First-principles data

Q: What does TM give for AlZnCuBa (R3m)?
A: The DOS near E_F (about ±0.2 eV) is 0.590 states/eV per atom and the average band velocity magnitude at E_F is 4.524 10⁵ m/s.

Q: What does DFT (PBEsol) give for In3Ga2AlSb6 (P3m1)?
A: The ΔH_f is -0.07 eV per atom.

Task: estimate the HSE06 hybrid DFT result for Al6PdCa (P4/mmm) ((001)-plane biaxial strain: -2.4%).
Answer: wavenumber of the lowest-lying optical phonon at the Brillouin zone centre (negative if imaginary) 110.1 1/cm

Task: estimate the optB86b-vdW result for AlYSe3 (R3m).
Answer: V/N 24.6 Å³ per atom

Q: What does SevenNet-l3i5 (machine-learned potential) give for PdZrGe2 (P4/nmm)?
A: The wavenumber of the lowest-lying optical phonon at the Brillouin zone centre (negative if imaginary) is 62.41 1/cm.

Task: estimate the PBEsol+DMFT result for Pt3MnO6 (Cmmm) (remark: not the ground state).
Answer: maximum dynamically screened moment of a d shell in the paramagnetic state 4.855 μB and maximum short-time (τ = 0) d-shell moment 4.870 μB

Task: estimate the r²SCAN+D4+SOC result for CdAt2 (P42/nmc).
Answer: ΔH_f -0.42 eV per atom

Task: estimate the HSE06 hybrid DFT result for RuNb2 (P-3m1) (remark: without LO-TO splitting).
Answer: top zone-centre optical mode 255 1/cm

Q: What does DFT (PBEsol) give for In3Au2Sb (R3m)?
A: The room-temperature resistivity is 17.6 micro-ohm cm.

Task: estimate the PET-OMat-S (machine-learned potential) result for NiCuH3 (Pm-3m).
Answer: shear modulus (VRH average) 44.67 GPa, polycrystalline Young's modulus (Hill) 120.8 GPa, elastic stiffness coefficient c11 245.9 GPa, elastic stiffness coefficient c12 81.89 GPa, elastic stiffness coefficient c44 29.01 GPa and Voigt-Reuss-Hill Poisson ratio ν_VRH 0.352

Q: What does LC-ωPBE give for AgMgRbTe2 (I-4m2)?
A: The computed E_gap is 6.84 eV.

Q: What does DFT (PBEsol) give for KRbSb2F8 (C2) (remark: doubtful)?
A: The orientationally averaged effective hole mass (harmonic average) is 4.469 mₑ.